Q: What does N12-SX give for GaAl6Sb4As3 (R3m)?
A: The theoretical min. direct gap is 1.105 eV.

Task: estimate the DD-r2SCANH result for K2Na2GeO4 (C2/m) (on the lattice of K2Na2SnO4).
Answer: theoretical min. direct gap 3.406 eV